Compound, Symmetry, Theory, Remark, Maximum zone-center phonon frequency (no LO-TO splitting) [cm-1]
rhombohedral HgRhF6, R-3, PBEsol, without LO-TO splitting, 561